Crystal, Space group, Method, Remark, Result, experimental value
orthorhombic CoMnNbPt, "Pmmm, #47", r2SCAN, -, average volume per atom 14.0 Å3/atom, -
triclinic Mn3Pr2S12Sb4, "P-1, #2", r2SCAN, 4f levels left out; 4f moments left out, slope of E_g versus pressure -106 meV/GPa; calculated slope of E_g versus the natural logarithm of volume 4.26 eV; calculated dE_g^dir/d ln V 3.90 eV; volume scaling exponent of the magnetic moment 0.10; bulk modulus (K) 40.1 GPa, -
Li4SnS4, Pnma, r²SCAN shifted to the HSE06 gap, -, refractive index n along [100] at λ = 589 nm 2.13; refractive index n_b at 589 nm 2.17; refractive index along the c axis at 589 nm 2.23, -
triclinic Ag2Br6LiPd, "P1, #1", r²SCAN+rVV10, -, electron effective mass along an axis tilted 2 degrees from [10−1] 1.3 mₑ; electron effective mass along an axis tilted 6 degrees from [1−11] 1.8 mₑ; electron effective mass at 16° from the b axis 4.1 mₑ, -
cubic MnSeTe, "F-43m, #216", r2SCAN, -, Mn-3d N(E_F) per eV per Mn atom 0.12; Te-5s N(E_F) per eV per Te atom 0.006; Te-5p N(E_F) per eV per Te atom 0.19; Se-4p N(E_F) per eV per Se atom 0.14, -
Cs2TlUCl8, P2/m, r²SCAN+U, -, formation energy -1.84 eV/atom, -
orthorhombic Sc7Zr, "Pmm2, #25", r2SCAN, -, formation energy 0.00 eV/atom, -
Hf4AlSnN2, P-6m2, r2SCAN, -, number of electrons in occupied 5p states per Sn atom 2.7; occupied Sn 5p band center relative to the Fermi level -4.04 eV; number of electrons in occupied 2p states per N atom 4.0; occupied N 2p band center relative to the Fermi level -5.95 eV, -
O3-type sodium chromium disulfide, -, r2SCAN, -, magnetic moment on the chromium atom 2.82 μ_B; magnetic moment on the sulfur atom -0.06 μ_B, "ordered moment 2.48 μB (for Cr, powder neutron diffraction)"
monoclinic Ir2RuSc8, "C2/m, #12", r2SCAN, -, formation energy -0.61 eV/atom, -
tetragonal O4TiV, "I41md, #109", r²SCAN+U, -, net magnetic moment μ 0.17 Bohr magnetons per atom, -
cubic Er3Ge13Rh4, "Pm-3n, #223", r2SCAN, -, average volume per atom 17.8 Å3/atom, -
monoclinic Cs2SSiTe2, "C2/m, #12", r²SCAN+rVV10, -, main component V_zz of the EFG tensor at Si -2.40 ×10²¹ V/m²; quadrupole asymmetry parameter for silicon 0.92; main component V_zz of the EFG tensor at S -13.1 ×10²¹ V/m²; quadrupole asymmetry parameter for sulfur 0.51; magnitude of the S quadrupole coupling constant 22.0 MHz; highest nuclear quadrupole resonance frequency of sulfur 11.5 MHz, -
cubic AlRuSc2, "Fm-3m, #225", r2SCAN, -, Re(ε) at 633 nm 8.7; ε_2 at 633 nm 15, -
C6H18B3Cl6N3Si3, R3c, r²SCAN+rVV10, -, splitting of the top two valence bands 0.00 eV, -
BaAg2BSe4, I-42m, r2SCAN, -, B_0 53 GPa, -
Fr2MnI5, I4mm, HSE06, -, calculated electronic band gap 0.67 eV, -
orthorhombic Ag2Ba3Zn2, "Immm, #71", r2SCAN, -, "bare plasma frequency ω_pl 3.25 eV; rms band velocity at the Fermi level 4.03 ×10⁵ m/s; ρλ 21.1 ×10⁻¹⁶ Ω m²; ħω_p,min 2.80 eV; ω_p,max 3.91 eV; ρ_0λ along the best axis 15.8 ×10⁻¹⁶ Ω m²", -
triclinic C14H18N4Se2, "P-1, #2", r²SCAN with spin–orbit coupling, -, spin splitting ΔE_VB 0.00 meV; k-linear spin-splitting coefficient of the valence band 0.00 eV Å; CB spin splitting 0.00 meV; linear spin-splitting coefficient of the conduction band 0.00 eV Å, -
hexagonal Pd3RuSc10, "P63/mmc, #194", r2SCAN, -, net magnetic moment μ 0.06 Bohr magnetons per atom, -
K2TlSnCl5, Cmc21, r²SCAN+rVV10, -, "tin 5s band centre (filled states only, valence band top at zero) -4.71 eV; number of electrons in occupied 5p states per Sn atom 1.4; number of electrons in occupied 3p states per Cl atom 5.6; chlorine 3p band centre (filled states only, valence band top at zero) -2.52 eV", -
cubic Co3Ir, "Pm-3m, #221", r2SCAN, -, formation energy 0.02 eV/atom, -
cubic Cl9In7, "Pa-3, #205", r²SCAN+rVV10, -, "number of electrons in occupied 5s states per In atom 1.7; indium 5s band centre (filled states only, valence band top at zero) -2.49 eV; number of electrons in occupied 5p states per In atom 0.9; number of electrons in occupied 3p states per Cl atom 5.4; chlorine 3p band centre (filled states only, valence band top at zero) -3.15 eV", -
Al2(Se2O5)(SeO3)2, Pc, r2SCAN, -, "B/G 1.77; longitudinal wave speed c_L 5.68 km s⁻¹; shear wave velocity 3.23 km s⁻¹; Debye velocity 3.59 km s⁻¹; Debye temperature T_D 450 K; κ_L,min 1.2 W/(m·K)", -